amorphous InGaZnO4 of low density (4.75 g/cm³), Ga atom (bonded to 4 O; 2.53 Å from the defect) at interstitial H (charge -1; as a hydroxyl; nearest metals Ga at 2.4 Å, Ga at 2.5 Å, Zn at 2.5 Å, Zn at 3.2 Å and In at 3.4 Å) / HSE06 on r²SCAN geometries (remark: such values missed their lab check; a learned potential made the glass; metals trap two of the electrons, and in HSE06 such forms are almost never as stable as charge +1; includes a lasting rearrangement of the glass) / gallium-71 quadrupolar coupling C_Q: 13.7 MHz
amorphous phase of In-Ga-Zn-O with 4:2:3 cation stoichiometry, Ga atom (bonded to 4 O; 3.61 Å from the defect) at interstitial H (charge -1; as H on metal; nearest metals In at 1.8 Å, In at 2.2 Å, Zn at 2.4 Å, In at 2.5 Å and In at 3.1 Å) / LAK on r²SCAN geometries (remark: such values missed their lab check; a learned potential made the glass; usually not the lowest form at this charge) / gallium-71 quadrupolar coupling C_Q: 15.2 MHz
a-GaZnO (Ga:Zn = 5:1), Ga atom (bonded to 4 O; 3.99 Å from the defect) at interstitial H (charge -1; as a hydroxyl; nearest metals Zn at 2.4 Å, Ga at 2.4 Å, Ga at 2.9 Å, Ga at 3.1 Å and Ga at 3.6 Å) / LAK on r²SCAN geometries (remark: such values missed their lab check; a learned potential made the glass; metals trap two of the electrons, and in HSE06 such forms are almost never as stable as charge +1; includes a lasting rearrangement of the glass) / gallium-71 quadrupolar coupling C_Q: -18.7 MHz
a-GaZnO (Ga:Zn = 1:2), Ga atom (bonded to 4 O at 1.82 to 1.90 Å), melt-quench model no. 1, without defects / r2SCAN (remark: such values missed their lab check; a learned potential made the glass) / gallium-71 quadrupolar coupling C_Q: -10.1 MHz / quadrupolar asymmetry parameter ηQ: 0.73